First-principles data

With r²SCAN+rVV10, we obtain for monoclinic In2Si2O7(010) with a cubic TaC(100) overlayer (remark: this method failed a lab check: work of separation) a work of separation of 1.86 J/m².
With r²SCAN with HSE06 band edges, we obtain for ScSi on an InGaP2(001) substrate (remark: this method failed a lab check: a barrier's change between two contacts on one III–V crystal; this method failed a lab check: a barrier's change between two nitrides or other such compounds on Si or Ge) an electron barrier of 0.612 eV and a hole barrier of 1.12 eV.
Calculations on tetragonal CaWO4(101) with a hexagonal TaS2(0001) overlayer with r²SCAN+rVV10 yield a shortest distance across of 2.85 Å and an interface dipole of 0.117 eV.
Calculations on cubic AgSbF6(100) with a cubic PbS(100) overlayer with r²SCAN+rVV10 yield a work of separation of 0.700 J/m², a shortest distance across of 2.36 Å and an interface dipole of -0.997 eV.
Calculations on the HfMn–a-ZrO2 interface with DFT (r2SCAN) (remark: a learned potential made the glass; this method failed a lab check: effective work function on HfO₂) yield an effective work function of 3.76 eV.
With r²SCAN+rVV10, we obtain for a TiS2 contact to 1L GaTe a unrelaxed work of separation of 0.248 J/m², a spacing of 3.46 Å, a work function of the contact of 5.93 eV and a change of vacuum level on adding the sheet of -0.669 eV.
Calculations on distorted 1T-niobium(IV) telluride with r²SCAN+rVV10 yield a bulk modulus of 41 GPa.
With r²SCAN+rVV10, we obtain for Ag(001) on Ga2O3(100) (β-gallia type) a spacing of 2.54 Å.
With HSE06 + spin-orbit coupling, we obtain for the In0.1875Ga0.8125As/In0.125Al0.6875Ga0.1875As heterojunction, (001) orientation, at the in-plane lattice constant of Al0.875Ga0.125As an electron barrier from the first layer into the second of 0.461 eV, a hole barrier from the first layer into the second of 0.403 eV, a calculated first layer's gap of 1.03 eV and a calculated second layer's gap of 1.89 eV.
Calculations on cubic RbAu(110) with a TiSi2(001) [Fddd] overlayer with r²SCAN+rVV10 (remark: this method failed a lab check: work of separation) yield a work of separation of 0.999 J/m².
With r²SCAN+rVV10, we obtain for orthorhombic SiB3(010) with a cubic ZnTe(110) overlayer a work of separation of 1.30 J/m², a shortest distance across of 2.33 Å and an interface dipole of -0.298 eV.
With r²SCAN+rVV10, we obtain for trigonal Si3N4(10-10) with a tetragonal NbRu(111) overlayer a shortest distance across of 1.97 Å and an interface dipole of -0.837 eV.
With r²SCAN+rVV10, we obtain for cubic GaP(100) with a tetragonal ZrSiS(001) overlayer a shortest distance across of 2.71 Å and an interface dipole of -0.332 eV.
With DFT (r2SCAN), we obtain for IrGe on Si(111) an interface energy of -0.135 J/m².
Calculations on Fm-3m CaSe(100) on P-31m CdAs2O6(10-12) with r²SCAN+rVV10 with HSE06 band edges yield a valence offset (film less substrate) of 2.83 eV and a conduction offset (film less substrate) of 1.45 eV.
Calculations on cubic In2O3(100) with an orthorhombic MgTi2O5(110) overlayer with r²SCAN+rVV10 yield a shortest distance across of 1.80 Å.
Calculations on orthorhombic GeS(100) with a rhombohedral Pt3Te4(0001) overlayer with r²SCAN+rVV10 yield a shortest distance across of 3.28 Å and an interface dipole of 0.0766 eV.
With HSE06 + spin-orbit coupling, we obtain for Cd0.1875Mg0.8125S/Hg0.0625Mg0.9375S on Hg0.3125Mg0.6875S(001) an electron barrier from the first layer into the second of -0.0880 eV, a hole barrier from the first layer into the second of -0.0228 eV, a calculated first layer's gap of 3.86 eV and a calculated second layer's gap of 3.75 eV.
With r²SCAN+rVV10, we obtain for Cu(001) on Sr-terminated orthorhombic perovskite-structured SrSnO3(010) (remark: this method failed a lab check: a work of adhesion's change between two substrates) a work of separation of 0.880 J/m², a work of adhesion (at most twice the metal's surface energy) of 0.877 J/m² and a contact angle of 124 degrees.
Calculations on rhombohedral Al2O3(01-12) with a cubic SrMnO3(111) overlayer with r²SCAN+rVV10 yield a work of separation of 1.92 J/m², a shortest distance across of 1.71 Å and an interface dipole of -1.61 eV.
Calculations on cubic YP(100) with a cubic Li(100) overlayer with r²SCAN+rVV10 yield a work of separation of 1.08 J/m², a shortest distance across of 2.33 Å and a contact potential of -1.03 eV.
Calculations on tetragonal PdS(001) with a cubic BaZrO3(100) overlayer with r²SCAN+rVV10 yield a work of separation of 1.21 J/m², a shortest distance across of 2.09 Å and an interface dipole of -1.22 eV.
With r²SCAN+rVV10, we obtain for MoSSe on WTeS a binding energy of 17.7 meV/Å², a spacing of 3.47 Å and an interface dipole of -0.0474 eV.
With HSE06 + spin-orbit coupling, we obtain for the Al0.3125Ga0.6875N/In0.0625Al0.4375Ga0.5N heterojunction, (0001) orientation, at the in-plane lattice constant of GaN an electron barrier from the first layer into the second of -0.0217 eV, a calculated first layer's gap of 3.80 eV and a calculated second layer's gap of 3.83 eV.
Calculations on tetragonal AlInP2(112) [zincblende (110)] with a tetragonal HgCdTe2(100) [zincblende (110)] overlayer with r²SCAN+rVV10 yield a work of separation of 0.596 J/m², a shortest distance across of 2.48 Å and an interface dipole of -0.0594 eV.
With r²SCAN with HSE06 band edges, we obtain for Cr on an AlGaSb2(001) substrate (remark: this method failed a lab check: a barrier's change between two contacts on one III–V crystal; this method failed a lab check: a barrier's change between two nitrides or other such compounds on Si or Ge) an electron barrier of 0.621 eV and a hole barrier of 0.227 eV.
With r²SCAN+rVV10, we obtain for Fm-3m Pt(110) on P21/m TaS3(10-1) a work of separation of 1.39 J/m², a shortest distance across of 2.12 Å and a contact potential of 0.507 eV.
With r²SCAN+rVV10, we obtain for Fm-3m Al(100) on P4/mmm K2PtCl4(111) (remark: this method failed a lab check: work of separation) a work of separation of 0.686 J/m².
Calculations on a Td-WTe2 contact to 1L HfS2 with r²SCAN+rVV10 with HSE06 band edges (remark: this method failed a lab check: a barrier's change between two contacts, against spectra) yield an electron barrier of 0.257 eV and a hole barrier of 1.80 eV.
Calculations on the AlP/In0.3125Al0.5Ga0.1875As0.25P0.75 heterojunction, (001) orientation, at the in-plane lattice constant of AlP with HSE06 + spin-orbit coupling yield an electron barrier from the first layer into the second of 0.245 eV, a hole barrier from the first layer into the second of -0.629 eV, a calculated first layer's gap of 2.25 eV and a calculated second layer's gap of 1.87 eV.
Calculations on the cubic Au(111)/orthorhombic As2O5(110) interface, coincidence cell 2 with r²SCAN+rVV10 with HSE06 band edges (remark: this method failed a lab check: a barrier's change between two metals on one substrate) yield an electron barrier of 1.67 eV and a hole barrier of 2.12 eV.
With r²SCAN+rVV10, we obtain for rhombohedral CrCl3(0001) with a hexagonal Mo2GaC(0001) overlayer (remark: this method failed a lab check: work of separation) a work of separation of 1.33 J/m².